Compound & Symmetry & Case & Functional & Remark & Result \\
\hline
Ni(acac)2 adsorbed on Ni/Si-terminated NiSi(111) precovered with 2.6 H per nm² & - & 1.54 nm² cell, acac: acetylacetonate & rev-vdW-DF2 & - & net atoms-in-molecules (AIM) charge of the adsorbate -1.88 e; adsorption-induced work function shift Δφ -0.75 eV; largest harmonic frequency of the adsorbed species 3103 cm^-1 \\
an adatom of Bi on free-standing monolayer GaS & - & - & rev-vdW-DF2 & such values missed their lab check & ε(−1/0) − E$_{v}$ 2.42 eV; E$_{c}$ − ε(−1/0) 0.01 eV; ε(0/-1) − E$_{vac}$ -4.02 eV \\
methylated a-SiO$_{2}$ representing SiOCH, with surface densities of 2.8 nm⁻² for Si-CH$_{3}$ and 1.4 nm⁻² for OH & - & reaction O-H* + EtI → O-C2H5* + HI (EtI = iodoethane), 1.45 nm² cell, gas at 10 Pa & transition-state theory on r2SCAN+rVV10 & not checked against measurements; one patch of a glass that a learned potential made; the slab may have a lower form & Arrhenius activation energy for product desorption into the gas phase at 250 °C 0.22 eV; lg(A/s⁻¹), desorption of the gaseous product, T = 250 °C 15.2; log10 of the desorption rate constant of the gaseous product in s⁻¹ at 250 °C 13.0 \\
bare β-Si3N4(0001) & - & O atom (in OH; bonded to H, and to Si of the surface; donating an H bond to N) of reacted H2O (split into OH (on Si) and H (on N)), coverage 0.67 per nm² & PBEsol ΔSCF on r2SCAN+rVV10 geometries & its lab check passed, but had no case like this; the surface is metastable, as it has a lower form; other products may be lower & E$_{B}$(O 1s) (adsorbate-free surface E$_{vac}$ = 0, calibrated to one experimental line) 537.08 eV \\
amorphous phase of InGaZnO$_{4}$ (3 K/ps quench) & - & Zn atom (bonded to 4 O; 2.33 Å from the defect) at an O vacancy holding one H (charge +1; as H on metal; the missing O was bonded to 1 Ga and 2 Zn; nearest metals Ga at 1.5 Å, Zn at 2.0 Å, Zn at 2.6 Å, Ga at 2.9 Å and Ga at 2.9 Å) & r2SCAN & not checked against measurements; a learned potential made the glass; includes a lasting rearrangement of the glass; without the cell's charged background, about 0.2 eV higher per unit of positive charge; with the core hole its sign may differ & Zn 1s binding energy shift without final-state effects, relative to the Zn average in the defect-free film 0.48 eV; initial-state contribution to the Zn 1s binding energy shift, referenced to the same atom with no defect present 0.43 eV \\
the reaction HCl* → Cl* + H* on Ru(0001) precovered with 7.9 Cl per nm² & - & 1.02 nm² cell & harmonic transition-state theory on RPBE//rev-vdW-DF2 & - & log10(k$_{1}$/s⁻¹), forward step, T = 200 °C 2.7; log10(k$_{1}$/s⁻¹), forward step, T = 300 °C 4.3; log10(k$_{1}$/s⁻¹), forward step, T = 400 °C 5.5; base-10 logarithm of the per-site reverse rate constant in s⁻¹ at 300 °C and unit coverages 9.5; base-10 logarithm of the reaction probability per incident gas molecule at 300 °C, if not blocked by the layer -10.7 \\
amorphous indium-gallium oxide (1:2 In:Ga) & - & Ga atom (bonded to 4 O; 3.70 Å from the defect) at an O vacancy holding two H (charge +2; as one H on metal and a hydroxyl; the missing O was bonded to 1 In and 2 Ga; nearest metals Ga at 1.8 Å, In at 2.1 Å, Ga at 2.2 Å, In at 3.3 Å and Ga at 3.6 Å) & LAK on r2SCAN geometries & such values missed their lab check; a learned potential made the glass; the structure isn't a minimum in HSE06 & ⁷¹Ga NMR quadrupolar coupling parameter C_Q -12.5 MHz \\
HfZrO4 & Pc & C on O's site next to interstitial H, polar orthorhombic phase, Hf and Zr in alternate (001) planes, charge -3, at a 4-fold site of O, C1 symmetry, local vibrational mode: the highest of 4 & RPBE at r2SCAN's lattice & the structure may be metastable in r2SCAN & wave number within the harmonic approximation 1502 cm^-1 \\
the reaction SiBr2CH3* → CH3* + SiBr2* on Si-terminated NbSi2(10-12) & - & - & harmonic transition-state theory on r2SCAN+rVV10//rev-vdW-DF2 & the same calculation in rev-vdW-DF2 missed its lab check on barriers & log10(k$_{1}$/s⁻¹), forward step, T = 200 °C 1.8; log10(k$_{1}$/s⁻¹), forward step, T = 300 °C 3.6; log10(k$_{1}$/s⁻¹), forward step, T = 400 °C 4.9; base-10 logarithm of the per-site reverse rate constant in s⁻¹ at 300 °C and unit coverages 2.9 \\
TiCl$_{4}$ on amorphous Al$_{2}$O$_{3}$ with 7.2 OH/nm² & - & coverage 0.90 per nm², intact & RPA+rSE@PBEsol//r2SCAN+rVV10 & not checked against measurements; one small patch, and a learned potential made the glass; the surface is metastable, as it has a lower form & E$_{slab}$+ads − E$_{slab}$ − E$_{ads}$,free -1.80 eV \\
SiHCl$_{3}$ adsorbed on the clean Cu(111) surface & - & coverage 1.14 per nm², reacted: split into SiHCl2 (on Cu) and Cl (on Cu), 1 Si-Cl bond opened & rev-vdW-DF2 & the same calculation in r2SCAN+rVV10 missed its lab check; other products may be lower & reactive adsorption energy relative to the gas-phase molecule (negative = exothermic) -0.91 eV \\
amorphous 5:1:3 indium-gallium-zinc oxide & - & In atom (bonded to 6 O at 2.13 to 2.38 Å), defect-free, quenched sample 1 & HSE06 on r2SCAN geometries & such values missed their lab check, which had only other elements; a learned potential made the glass & ¹¹⁵In quadrupolar coupling constant C_Q 197 MHz \\
atomic Rh adsorbed on Rh(111) & - & - & r2SCAN+rVV10//rev-vdW-DF2 & the same calculation in rev-vdW-DF2 missed its lab check; the slab's lower magnetic state isn't used & formation energy with solid elemental Rh as reference 1.62 eV \\
Ti(CH3CH(CH3)OH)(CH3CH(CH3)O)3(NH) adsorbed on N/Ti-terminated TiN(100) & - & - & rev-vdW-DF2 & - & largest C-O bond length inside the adsorbate 1.46 Å; r(Ti–N) within the adsorbate 1.82 Å \\
O_i defect in amorphous In-Ga-Zn oxide, cation ratio In:Ga:Zn = 4:2:3 & - & at a site where it rests at charge 0 as a peroxide ion, with O bonded to Ga at 1.92 Å, Zn at 2.08 Å, and O bonded to Zn at 1.94 Å, Zn at 1.99 Å & HSE06 (relaxed in HSE06) & a learned potential made the glass; not checked against measurements, and a related check on crystals missed; one site in one model & defect correlation energy U_eff -0.82 eV \\
cubic niobium monocarbide (NbC) & Fm$\bar{3}$m & brittle cleavage parallel to the (100) crystallographic plane, cut between atomic planes 2.24 Å apart, with Nb and C outermost on both sides & RPBE on rescaled r2SCAN geometries & not checked against measurements & relaxed cleavage energy (sum over both faces, 1×1 cell) 2.43 J m⁻²; unrelaxed work of separation (both surfaces combined) 3.22 J m⁻²; maximum traction under rigid separation (estimated at the r2SCAN peak-traction opening) 29.7 GPa \\